1. SnH + Br⁺ + 2e⁻ channel in the electron ionization of gas-phase SnHBr: r2SCAN-D4//ωB97X-D3(BJ) (remark: not checked against measurements) thermochemical threshold energy at 0 K 15.20 eV